B1 AgCl; BLYP; static dielectric constant: 20.7 [measured: static permittivity 11.1]
InBr (space group Cmcm); DFT (LDA); static dielectric constant: 40.0 [measured: static permittivity 34.7]